First-principles data

BrGeH2Si4 (C2/m, No. 12) by r²SCAN+rVV10 → formation energy per atom -0.1 eV/atom
BaSn3 (P63/mmc, No. 194) by r²SCAN+rVV10 → modulus of rigidity 17 GPa, E 44 GPa
Ga16In7LaN24 (Pm, No. 6) by HSE06 → calculated band gap 2.3 eV
GaN3Y4 (P63/mmc, No. 194), (21-30) face by r2SCAN → surface energy per unit area 1.5 J/m^2
Ca3MgO8Ti2 (P21/c, No. 14) by r2SCAN → formation energy per atom -3.3 eV/atom
CaHf4O9 (I-4, No. 82) by r2SCAN → volume per atom 12 Å3/atom
Cu2O3Ti (C2/m, No. 12) by r2SCAN → calculated band gap 0.7 eV
Ca2Fe2O5 (Pbam) by r²SCAN+U → largest atom-resolved magnetic moment 3.73 μB, saturation magnetisation μ_0M_s 0.00 T, energy of the lowest non-ferromagnetic order relative to the ferromagnetic state -291 meV per magnetic atom [lab value: Ca2Fe2O5 (Pnma): ordered moment 4.5 μB (for Fe, 4.2 K)]
Cs4PtSn9 (Cmme, No. 67) by r²SCAN+rVV10 → volume per atom 44 Å3/atom
Z-phase CrNTa (P4/nmm, No. 129), (001) face, slab: large by RPBE → Ead of H using RPBE -0.16 eV
CsYTe4 (P4/nbm) by r²SCAN+rVV10 → net magnetization 0.0 Bohr magnetons per atom
InSbTeZn (Pmn21, No. 31) by r²SCAN+rVV10 → formation energy per atom -0.3 eV/atom
ordered Hg0.2Cd0.8Se (P3m1, No. 156) by r²SCAN+rVV10 → formation energy per atom -0.6 eV/atom
Sr3Pb4Cu2S8 (P-1) by r2SCAN → density 5.77 g/cm³, energy relative to competing phases 36 meV/atom, E_coh 4.01 eV/atom
Nd7Pt3 (P63mc) by r2SCAN → modulus of rigidity 16 GPa, E 44 GPa
NaAgSc2O4 (P-3m1) by PBEsol with ACBN0's U's → mean Hubbard parameter U for the p states of the most electronegative anion (ACBN0) 5.9 eV
CuLiO2 (P-1, No. 2) by r²SCAN+U, with faces that a learned potential relaxed and DFT didn't → energy of formation of a 5 nm nanocrystal based on surface slabs optimised with an ML potential instead of DFT -1.164 eV/atom
AlCuPt4 (Cm, No. 8), (20-1) face by LDA → surface energy per unit area 2.0 J/m^2
BaGeP2 (I-42d, No. 122), (211) face by r²SCAN+rVV10 (remark: may be polar) → surface energy per unit area 0.8 J/m^2
Ag2Al2S3Te (C2, No. 5) by r²SCANh → calculated direct gap Eg^dir 2.73 eV, calculated fundamental gap including spin–orbit effects 2.63 eV, density 4.40 g/cm³, energy relative to competing phases 41 meV/atom
As3Cs2Na3SeW (P21/c, No. 14) by HSE06 → calculated band gap 1.3 eV
GaO3Sc (C2/m, No. 12), (100) face, sites: 1 by the study of adsorption in the RPA (on RPBE's orbitals and r²SCAN's structures) → fluorine adsorption energy in the random phase approximation 2.18 eV
NiHf11O24 (P-1), element: O by r²SCAN+U → E_f(V_O) at the surface -0.16 eV
Ba23HgSb8(BO3)8 (Cm), (001) surface by r2SCAN (remark: may be polar) → surface energy per unit area 0.6 J/m^2
CoFe2Si3 (Cmmm, No. 65), (010) face by r2SCAN → surface energy per unit area 1.4 J/m^2
Be4PPd5 (Cmmm, No. 65) by r2SCAN → volume per atom 12 Å3/atom
Co2Mg3Mn2O8 (C2/m, No. 12) by r²SCAN+U → density 4.67 g/cm³, energy relative to competing phases 38 meV/atom
Co11Ge12Nb13 (Pm, No. 6) by r2SCAN → modulus of rigidity 91 GPa, E 235 GPa
Ge7Hf6Pt7Y (R3, No. 146), neutral vacant Hf site (Va_Hf), Hf-rich by r2SCAN → E_form 4.7 eV
AsPRuSi (Pnma, No. 62) by r2SCAN → density 5.93 g/cm³, E_coh 4.68 eV/atom
C2W3 (P63/mmc, No. 194) by r2SCAN → density 16.38 g/cm³, total density of states (TDOS) at EF 0.283 per eV per atom
AlGaGdO6Y (P-1, No. 2) by HSE06 → formation energy per atom -3.1 eV/atom